Calculated properties

## Fe3AlC (R-3m)
r²SCAN results
average QTAIM atomic volume of Fe: 12.3 Å3
average QTAIM atomic volume of Al: 9.8 Å3
average QTAIM atomic volume of C: 8.8 Å3